* cubic Zn3BeTe4 (P-43m, no. 215): r²SCAN+rVV10 static relative permittivity εr screening a point charge 9.8